Calculated properties

ThHSI (R3m) by r²SCAN+rVV10 -> EFG tensor eigenvalue V_zz for I 5.92 ×10²¹ V/m², EFG asymmetry parameter η at the I site 0.00, absolute value of eQV_zz/h at the iodine nucleus 98.5 MHz, highest NQR transition frequency for I 29.6 MHz
Ti6WRh5 (Cmmm) by r²SCAN -> EFG tensor eigenvalue V_zz for W 0.70 ×10²¹ V/m², EFG asymmetry parameter η at the W site 0.61